Computed values

The reaction O-H* + AsCl3 → O-AsCl2* + HCl (first ligand exchange) on hydroxylated monoclinic HfO2(-111), with 2.3 terminal OH and 2.3 bridging OH per nm² (1.31 nm² cell) was studied in r²SCAN+rVV10 (remark: the reference surface relaxed to a lower form; the surface rearranged as it relaxed), where its top of the slab's occupied states referenced to vacuum before the step equals -6.81 eV, its pre-reaction slab LUMO (vs. vacuum) equals -2.01 eV and its out-of-plane dipole moment change per cell from the starting surface to the transition state (outward positive) equals -0.70 e Å.
Within r²SCAN+rVV10, a surface N atom (bonded to 3 Si, and to Ta of the adsorbate; level with the adsorbate-free surface's top heavy atom) beside intact adsorbed Ta(NtBu)(NEt2)3 on clean (0001) surface of β-Si$_{3}$N$_{4}$ (θ = 0.67 nm⁻²) (remark: the surface is metastable, as it has a lower form) is found to have a smallest bonded N–Si distance of 1.73 angstrom, a largest bond length d(N–Si) of 1.82 angstrom and a d(N–Ta_ads) of 2.46 angstrom.